Computed values

Q: What does PBEsol give for Mg2HgZn2S5 in I-4m2 (1.5 GPa)?
A: The volume is 21.2 Å³/atom.

Task: estimate the r2SCAN+D3(BJ) result for GeTi2SiSb2 in P-4m2.
Answer: volume 18.0 Å³/atom

Task: estimate the r²SCAN result for SrAgGaN in P4/nmm.
Answer: phonon-induced electrical resistivity parallel to the basal plane at 300 K 18.77 μΩ·cm, phonon-limited resistivity along the c axis at 300 K 210.2 μΩ·cm, dimensionless electron–phonon coupling λel-ph 0.446 and mean free path of electrons at 300 K 10.53 nm

Q: What does HSE06 give for BaTiV2O8 in P-3m1 (on the lattice of BaHfV2O8)?
A: The avg. NN distance rNN is 1.820 Å and the ⟨dNN⟩ (Ti site, 6-fold coordination) is 1.959 Å.